First-principles data

Within r²SCAN with a full core hole, an O atom (neighbours Ga at 1.90 Å (which has 3 O), Ga at 2.14 Å (4 O), In at 2.19 Å (6 O), In at 2.37 Å (6 O); 2.61 Å from the defect) at an O vacancy (charge 0; the missing O was bonded to 1 In and 2 Ga; nearest metals Ga at 1.6 Å, Ga at 1.9 Å, In at 2.0 Å, Ga at 3.2 Å and In at 3.2 Å) in In-Ga-O in the amorphous phase (In:Ga at. ratio 3:1) (remark: such values missed their lab check; a learned potential made the glass) is found to have a shift of the onset of the O K-edge absorption (relative to the same atom without the defect) of -0.62 eV and a shift of the centroid of the O K-edge absorption (relative to the same atom without the defect) of 0.03 eV.
An O atom (neighbours Zn at 1.96 Å (which has 3 O), Zn at 1.97 Å (4 O), In at 2.11 Å (5 O), In at 2.16 Å (5 O); 2.71 Å from the defect) at an O vacancy (charge 0; the missing O was bonded to 2 In and 2 Zn; nearest metals Zn at 1.7 Å, In at 1.8 Å, In at 2.0 Å, Zn at 2.4 Å and Zn at 3.1 Å) in In-Ga-Zn oxide (amorphous, 5:1:6 metal atomic ratio) was studied in r²SCAN with a full core hole (remark: such values missed their lab check; a learned potential made the glass), where its shift of the onset of the O K-edge absorption (relative to the same atom without the defect) equals 0.00 eV and its shift of the centroid of the O K-edge absorption (relative to the same atom without the defect) equals -0.08 eV.
An O atom (neighbours Zn at 1.92 Å (which has 4 O), Zn at 2.00 Å (4 O), Zn at 2.01 Å (4 O), Zn at 2.05 Å (4 O); 2.42 Å from the defect) at an O vacancy (charge +2; the missing O was bonded to 1 Ga and 3 Zn; nearest metals Zn at 2.2 Å, Zn at 2.4 Å, Ga at 2.4 Å, Zn at 2.6 Å and Ga at 3.1 Å) in amorphous In-Ga-Zn oxide (In:Ga:Zn = 1:1:4) was studied in LAK with a full core hole on r²SCAN geometries (remark: such values missed their lab check; a learned potential made the glass), where its shift of the onset of the O K-edge absorption (relative to the same atom without the defect) equals -0.10 eV and its shift of the centroid of the O K-edge absorption (relative to the same atom without the defect) equals -0.29 eV.
Within LAK with a full core hole on r²SCAN geometries, an O atom (neighbours Zn at 1.90 Å (which has 3 O), Zn at 2.00 Å (4 O), In at 2.17 Å (5 O); 2.03 Å from the defect) at an O vacancy (charge +2; the missing O was bonded to 1 In and 3 Zn; nearest metals Zn at 2.2 Å, In at 2.2 Å, Zn at 2.4 Å, Zn at 2.5 Å and Zn at 3.3 Å) in amorphous InGaZnO4 (remark: such values missed their lab check; a learned potential made the glass) is found to have a shift of the onset of the O K-edge absorption (relative to the same atom without the defect) of -0.03 eV and a shift of the centroid of the O K-edge absorption (relative to the same atom without the defect) of -0.77 eV.